## corundum (aluminum(III) oxide), Ni_i, charge -1, spin 1/2, about C1 symmetry, nucleus: Al with 5 O at 1.83 to 2.07 Å and 1 Ni at 2.28 Å, 2.28 Å from the atom with the most spin
DD-PBE0 on HSE06 geometries results
remark: this charge is never the stable one; the isotropic part lacks core polarization
²⁷Al isotropic hyperfine coupling constant: 498 MHz
²⁷Al anisotropic hyperfine constant b (A∥ = a + 2b): 14.6 MHz

## aluminium nitride (AlN), W_Al, charge +2, spin 1/2, about Cs symmetry, nucleus: Al with 4 N at 1.85 to 1.94 Å, 3.21 Å from the atom with the most spin, mean of 2 alike
r²SCAN on HSE06 geometries results
remark: the isotropic part lacks core polarization
²⁷Al isotropic hyperfine coupling constant: 26.1 MHz
²⁷Al anisotropic hyperfine constant b (A∥ = a + 2b): 2.27 MHz